Simulation summary

crystal	symmetry	system	method	remark	result
monoclinic Mo2SiGe3	Cm	V(Si)^0 defect, 36-atom supercell, referenced to the pure elements	PBEsol	-	formation energy E_f 2.5 eV
BaBiO3	R3	Se substituting for Bi (site 2 of 2), 1 in 8	r2SCAN+D3(BJ)-ATM	doubtful	calculated largest gap near EF 1.289 eV
hexagonal Zr3Ti3CoSeS	P-6	-	HSE06	-	N(E) within ~0.4 eV of EF 0.489 states/eV per atom; polycrystalline shear modulus in the Voigt-Reuss-Hill approximation 88.83 GPa; Young's modulus E in the Hill approximation 222.2 GPa; highest Gamma-point phonon wavenumber of the calculated cell 298.8 cm^-1; mixing enthalpy with respect to P-62m Zr3Ti3CoSe2 and P-62m Zr3Ti3CoS2 1.128 meV/atom; Poisson's ratio (Hill) 0.251
monoclinic YPt3P	Pm	-	r2SCAN	-	N(E) within ~0.4 eV of EF 0.459 states/eV per atom
cubic MgCu4In	F-43m	Ag(Cu) defect, on 1 of 16 sublattice sites	HSE06	-	N(E) within ~0.4 eV of EF 0.330 states/eV per atom
MoTe2	-	Ta(Mo) defect in a sheet, on 1 of 12 sublattice sites	MGGAC	-	E_vac − EF 5.4 eV
monoclinic CdS	Cm	As(S) defect (site 4 of 6), on 1 of 24 sublattice sites	r2SCAN+D4	-	ΔE_sub 2.6 eV
orthorhombic CaSn2S5	Pmmn	two-dimensional (2D) nanosheet, 3 layers thick	HISS	-	IP 7.4 eV
CrVO4-type PVO4	Cmcm	Si(P) defect, on 1 of 6 sublattice sites	r2SCAN	not the ground state	calculated largest gap near EF 0.486 eV; calculated HOMO-LUMO gap 0.030 eV
NbFe4B2	-	(100)-oriented film, around 8 Å in thickness, indices relative to the ordered structure's axes, outermost Fe exchanged for Ru	HSE06	doubtful: the cells may be in different spin or electronic states, so their differences needn't come from the stated change	N(E) within ~0.2 eV of EF 0.538 states/eV per atom
hexagonal Cu6InSn	P-6m2	-	PBEsol	-	E_form 0.0 eV per atom
geikielite (MgTiO3)	-	Fe(Mg) defect, on 1 of 8 sublattice sites	r2SCAN	-	net spin magnetic moment per cell 4 Bohr magnetons; maximum atom-resolved spin moment 3.565 Bohr magnetons
monoclinic TaNb4Se2S2	C2/m	(001) surface plane, 13.9 Å thick	HSE06	-	calculated E_gap 0.0 eV
MgY2Ag	-	(110)-oriented film, roughly 10 angstroms thick	PBEsol	-	E_vac − EF 3.6 eV
rhombohedral Sr4IrO6	R-3c	Pb(Ir) defect, on 1 of 4 sublattice sites	r2SCAN0	doubtful: the run may have ended in a false, metastable or unconverged electronic or spin state	calculated largest gap near EF 2.050 eV; calculated HOMO-LUMO gap 0.000 eV; maximum atom-resolved spin moment 0.932 Bohr magnetons
SrLaGa2	P21/m	-	HSE12s	-	N(E) within ~0.2 eV of EF 0.507 states/eV per atom
B2 IrAl	Pm-3m	Sc(Ir) defect, dopant: Sc, 12.5%	AM05	-	N(E) within ~0.4 eV of EF 0.449 states/eV per atom
orthorhombic Mn5Ga6	Immm	(001) surface plane, 11.8 Å thick	HSE06	-	calculated E_gap 0.0 eV
WMo3Se6Te2	P-6m2	neutral W-on-Mo antisite (site 1 of 2), 36-atom cell	DD-RSH-CAM	-	calculated largest gap near EF 0.969 eV; calculated HOMO-LUMO gap 0.969 eV
Ta3Nb2Mo2P7	P3m1	-	r2SCAN	-	N(E) within ~0.4 eV of EF 0.324 states/eV per atom
triclinic Rh2Cu5	P-1	Pt(Cu) defect (next to 8 Cu and 4 Rh), on 1 of 20 sublattice sites	HSE06	-	ΔE_sub -0.4 eV
trigonal Ba2Rh	P-3m1	(11-20) surface plane, 4.4 Å thick	r2SCAN	-	surface energy 0.3 J/m2
orthorhombic InGa3PSb3	Amm2	-	PBEsol	-	atomic volume 28 Å^3/atom
SrPdSb	-	(11-20)-oriented film, thickness t ≈ 9 Å (ordered-cell indices)	r2SCAN	-	N(E) within ~0.2 eV of EF 0.668 states/eV per atom
GaAl2P3	P31m	-	r2SCAN+D3(BJ)-ATM	-	atomic volume 20 Å^3/atom
monoclinic Cu2HgSiSe2Te2	C2	Br(Te) defect, on 1 of 8 sublattice sites	rVV10	-	calculated HOMO-LUMO gap 0.000 eV
monoclinic Zn3Cd5S8	Pm	-	PBEsol	-	atomic volume 23 Å^3/atom
ScNbN2	P63/mmc	(11-20) surface, 7.6 Å film	MACE-MPA-0 (machine-learned potential)	-	surface energy 2.4 J/m2
half-Heusler ZrNiGe	-	(110) surface plane, 4.1 Å thick	vdW-DF	-	calculated smallest valence-to-conduction band gap at the same k-point 0.303 eV
cubic ZrRhZnIn	F-43m	(110) surface plane, 9.1 Å thick	HSE06	doubtful: it includes the strain energy of another functional's geometry	surface energy 1.5 J/m2
YPd2Si2	I4/mmm	-	HSE06	-	N(E) within ~0.4 eV of EF 0.379 states/eV per atom
orthorhombic CaLa3Se4	Cmmm	Se(i)^0 defect, 32-atom supercell, referenced to the pure elements	r2SCAN	-	formation energy E_f 0.6 eV